orthorhombic FeAsP [Pmn2_1]
functional: r2SCAN meta-GGA
gap slope with pressure: 5.2 meV/GPa
computed gap slope with log volume: -0.86 eV
computed least direct gap slope with log volume: -1.38 eV
hydrostatic bulk modulus: 165 GPa